RPBE gives gallium aluminum arsenide (GaAl<sub>3</sub>As<sub>4</sub>) (space group No. 164) (biaxial ε<sub>∥</sub> = -1.2%, (11-20) plane) a DOS within ~0.2 eV of E<sub>F</sub> of 0.283 states/eV per atom.
GGA-PBEsol predicts that the Pd-Hg compound Pd<sub>3</sub>Hg (space group No. 221) has a DOS within ~0.2 eV of E<sub>F</sub> of 0.990 states/eV per atom, a ⟨v<sub>F</sub>⟩ of 3.524 10⁵ m/s, a G<sub>VRH</sub> of 40.94 GPa, an aggregate Young's modulus Y (VRH) of 113.9 GPa, an elastic stiffness c11 of 202.4 GPa and an elastic stiffness c12 of 161.4 GPa.
GGA-PBE predicts that antifluorite Mg<sub>2</sub>Pb (remark: doubtful) has a DOS within ~0.2 eV of E<sub>F</sub> of 0.132 states/eV per atom.
r²SCAN predicts that ruthenium palladium nickel silicide (RuPd<sub>2</sub>Ni<sub>3</sub>Si<sub>3</sub>) (space group No. 38) has a DOS within ~0.2 eV of E<sub>F</sub> of 0.427 states/eV per atom.
r2SCAN+rVV10 predicts that ScIn2P2As (space group P-6m2) has a DOS within ~0.2 eV of E<sub>F</sub> of 0.093 states/eV per atom.
DFT-LDA predicts that AlZrCN (space group P4/mmm) (-0.75% biaxial strain in the (001) plane) has a DOS within ~0.2 eV of E<sub>F</sub> of 0.247 states/eV per atom.
AM05 predicts that hafnium zirconium nitride (HfZrN<sub>2</sub>) (space group No. 123) has a DOS within ~0.2 eV of E<sub>F</sub> of 0.309 states/eV per atom.
GGA-PBEsol predicts that cobalt ruthenium nickel germanide (CoRuNi<sub>2</sub>Ge<sub>4</sub>) (space group No. 6) (under uniaxial strain of +2.4% in the [010] direction) has a DOS within ~0.2 eV of E<sub>F</sub> of 0.375 states/eV per atom, an E<sub>strain</sub> of 1.785 meV/atom and a uniaxial stress (tension positive) of 1.861 GPa.
DFT-LDA predicts that Cu5AuSn2 (space group Amm2) (+1% biaxial strain in the (010) plane, other dimensions held) has a DOS within ~0.2 eV of E<sub>F</sub> of 0.251 states/eV per atom.
GGA-PBE predicts that a 2D sheet of Pd<sub>2</sub>SeTe has a DOS within ~0.2 eV of E<sub>F</sub> of 0.703 states/eV per atom.
r²SCAN predicts that the Pd-Cu-Sn compound Pd<sub>5</sub>CuSn<sub>2</sub> (space group No. 25) has a DOS within ~0.2 eV of E<sub>F</sub> of 0.353 states/eV per atom.
r²SCAN predicts that Mo2GeSi3 (space group Amm2) (remark: doubtful) has a DOS within ~0.2 eV of E<sub>F</sub> of 0.076 states/eV per atom.
GGA-PBEsol predicts that the Ti-Os compound TiOs (space group No. 221) (keeping the HfOs lattice) has a DOS within ~0.2 eV of E<sub>F</sub> of 0.224 states/eV per atom.
rev-vdW-DF2 predicts that Ga<sub>2</sub>Ge<sub>2</sub>Te<sub>5</sub> (space group No. 164) has a DOS within ~0.2 eV of E<sub>F</sub> of 0.407 states/eV per atom.
GGA-PBEsol gives the Fe-Co compound Fe<sub>2</sub>Co (space group No. 69) (biaxial ε<sub>∥</sub> = -1.5%, (010) plane) a DOS within ~0.2 eV of E<sub>F</sub> of 0.837 states/eV per atom, a ⟨v<sub>F</sub>⟩ of 3.454 10⁵ m/s, a spin polarization near the Fermi level of -25.14 %, a largest atomic spin magnetic moment of 2.407 μB, an E<sub>strain</sub> of 7.275 meV/atom and an average in-plane normal stress (+ tensile, − compressive) of -6.933 GPa.
LDA (VWN) gives molybdenum nitride (MoN) (space group No. 194) (biaxial ε<sub>∥</sub> = -0.8%, (0001) plane) a DOS within ~0.2 eV of E<sub>F</sub> of 0.380 states/eV per atom.
revPBE predicts that tin molybdenum sulfide (SnMoS<sub>4</sub>) (space group No. 8) (biaxial ε<sub>∥</sub> = -1.5%, (100) plane) has a DOS within ~0.2 eV of E<sub>F</sub> of 0.357 states/eV per atom.
GGA-PBE predicts that BaZrPCl (space group R3m) has a DOS within ~0.2 eV of E<sub>F</sub> of 0.423 states/eV per atom and a ⟨v<sub>F</sub>⟩ of 2.896 10⁵ m/s.
r2SCAN+SOC gives B2 NbRu (space group No. 221) a DOS within ~0.2 eV of E<sub>F</sub> of 1.475 states/eV per atom and a ⟨v<sub>F</sub>⟩ of 3.234 10⁵ m/s.
GGA-PBE gives Ca2CdGe (space group Fmmm) (+1% uniaxial strain along [001]) a DOS within ~0.2 eV of E<sub>F</sub> of 0.344 states/eV per atom, an E<sub>strain</sub> of 0.331 meV/atom and a uniaxial stress (tension positive) of 0.563 GPa.
PBE+D3(BJ) gives BiNbTe4 (space group P-6m2) a DOS within ~0.2 eV of E<sub>F</sub> of 0.865 states/eV per atom.
AM05 predicts that GeNi<sub>2</sub>Pd<sub>2</sub>Si<sub>3</sub> (space group No. 6) (ε<sub>biax</sub> = +3% in the (001) plane, all other strains zero) has a DOS within ~0.2 eV of E<sub>F</sub> of 0.310 states/eV per atom, an E<sub>strain</sub> of 26.08 meV/atom and an average in-plane normal stress (+ tensile, − compressive) of 9.611 GPa.
GGA-PBEsol predicts that CHfNTi (space group No. 123) (biaxial ε<sub>∥</sub> = +2%, (001) plane) has a DOS within ~0.2 eV of E<sub>F</sub> of 0.316 states/eV per atom and a ⟨v<sub>F</sub>⟩ of 6.349 10⁵ m/s.
GGA-PBEsol predicts that Cl<sub>6</sub>PRbTi<sub>2</sub> (space group No. 123) (keeping the RbZr<sub>2</sub>PCl<sub>6</sub> lattice) (remark: doubtful) has a DOS within ~0.2 eV of E<sub>F</sub> of 0.691 states/eV per atom and a largest atomic spin magnetic moment of 1.097 μB.